We ran optB88-vdW on a neutral Pt vacancy (site 2 of 3) in Pt3SnZrSe10 (P3m1) (periodic cell with 45 atoms) and found that its density of states within about 0.4 eV of the Fermi level is 0.319 states/eV per atom. When a rhombohedral Po(0001) slab (t_film = 12.6 Å) is calculated with SG4, the work function is 4.3 eV. We ran r2SCAN on an AuCo2Hf2(101) slab (P4/mbm) (t_film = 10.2 Å) and found that its mean distance to the nearest neighbour is 2.516 Å, its distance between the film's outermost nuclei is 9.299 Å and its shortest distance between two atoms is 2.384 Å. When AuPd2Ca4 (R-3m) is calculated with PBEsol, the density of states within about 0.4 eV of the Fermi level is 0.511 states/eV per atom. When Pd5YSi (P4/mmm) is calculated with r2SCAN, the density of states within about 0.4 eV of the Fermi level is 0.163 states/eV per atom. We ran r2SCAN+D3(BJ)-ATM on a neutral Sb vacancy (9-fold site) in ZrSb (Cmcm) (periodic cell with 36 atoms) and found that its density of states within about 0.4 eV of the Fermi level is 0.579 states/eV per atom. When a film with its surfaces parallel to the (001) planes of HfIn2O5 (thickness ≈ 11 Å, indices referred to the ordered cell, V substituted for the outermost In) is calculated with vdW-DF, the ionization energy is 4.0 eV. When AcCuF6 (R-3m) is calculated with PBEsol, the lowest optical phonon at the zone centre (negative if imaginary) is -56.22 cm⁻¹. When Al6Cu3LiNi2Y6 (P-6) is calculated with optPBE-vdW, the density of states within about 0.4 eV of the Fermi level is 0.760 states/eV per atom. We ran HSEsol on the (110) surface of DyVO4 (I41/amd) (5.0 Å film) and found that its largest spin moment on one atom is 4.917 μB. We ran optB88-vdW on a RuBaP(101) slab (P4/nmm) (t_film = 7.4 Å) (remark: doubtful: it includes the strain energy of another functional's geometry) and found that its surface energy is 1.0 J/m². When Sb substituting for Sn in GeSi3C3Sn (Pm) (1/4 substitution) is calculated with PBEsol, the density of states within about 0.4 eV of the Fermi level is 0.120 states/eV per atom. We ran rVV10 on a nanosheet of Al2Mg2Se3Te2 (P-3m1) (1L) and found that its ionization energy is 5.2 eV. We ran r2SCAN on Al2InLa9 (P4/mmm) and found that its lattice constant a is 5.011 Å and its lattice constant c is 15.07 Å. We ran PBEsol on Sn2Fe2OsRuZr2 (P-42m) and found that its formation energy is -0.3 eV per atom. We ran LDA on Sb substituting for Si in langasite-type Sr3Fe3Si2NbO14 (1/6 substitution) (remark: not the ground state) and found that its net spin moment of the cell is 44 μB and its largest spin moment on one atom is 3.873 μB. When AgAuZr6 (Pm-3) is calculated with BEEF-vdW, the density of states within about 0.4 eV of the Fermi level is 1.145 states/eV per atom. When a neutral Si antisite on the Mg site in NiMgSi3 (I4mm) (periodic cell with 25 atoms) is calculated with r2SCAN, the density of states within about 0.4 eV of the Fermi level is 0.269 states/eV per atom. We ran PBEsol on ordered LiSi1.5Ge0.5As3 (P1) and found that its bulk modulus is 52 GPa. We ran HISS on a LuRb3F6(010) slab (C2/m) (t_film = 6.6 Å) and found that its ionization energy is 9.1 eV. We ran r2SCAN on GaZn2Pt3Zr3 (Amm2) and found that its density of states within about 0.4 eV of the Fermi level is 0.521 states/eV per atom. When a marcasite-type NiSe2(100) slab (Pnnm) (t_film = 4.8 Å) is calculated with MS-PBEl (remark: doubtful: it includes the strain energy of another functional's geometry), the surface energy is 0.7 J/m². When a MgCa4(001) slab (P-42_1c) (t_film = 7.7 Å) is calculated with LDA (remark: doubtful: the k-mesh, or the interpolation on it, may be too coarse), the work function is 2.9 eV. When the (100) surface of NbSe4 (P4/mcc) (11.8 Å film) is calculated with HSE06, the work function is 5.5 eV. We ran PBEsol on Sc6As5Se (C2/m) (remark: without LO-TO splitting) and found that its highest zone-center phonon is 279 cm⁻¹. We ran rev-vdW-DF2 on a nanosheet of PdPt3Se8 (R-3m) (2 layers thick) and found that its cleavage energy is 0.4 J/m². We ran HISS on a CuSrSF(100) slab (P4/nmm) (t_film = 9.7 Å) and found that its ionization energy is 4.8 eV. We ran rev-vdW-DF2 on InAlSe3 (Cmc21) and found that its volume is 26 Å³ per atom. We ran r2SCAN+SOC on Nb substituting for vanadium (12-fold site) in V5Sb4 (I4/m) (1/15 substitution) and found that its substitution energy is -0.2 eV. When an Ag2RbCl3(010) slab (Immm) (t_film = 8.2 Å) is calculated with HSE06, the electron affinity is 2.9 eV. We ran LDA on a CrW3B4(100) slab (Imm2) (t_film = 7.7 Å) and found that its work function is 4.7 eV. When PbMg2SiP4 (I-4) is calculated with PBEsol, the volume is 23 Å³ per atom.